Calculated properties

## SrCaF4 (space group R-3m)
DFT (PBE) results
calculated band-gap energy: 6.77 eV

## N<sub>4</sub>OY<sub>4</sub>Zn (space group P-43m)
SevenNet-0 (machine-learned potential) results
formation energy: -1.09 eV atom⁻¹

## GeMgO<sub>4</sub>Sn<sub>2</sub> (space group Cm)
DFT-LDA results
remark: doubtful: it includes the strain energy of another functional's geometry
formation energy: -1.73 eV atom⁻¹

## SSeTi, two-dimensional crystal
DFT-LDA results
density of states N(E) averaged over approximately E<sub>F</sub> ± 0.2 eV: 0.284 states/eV per atom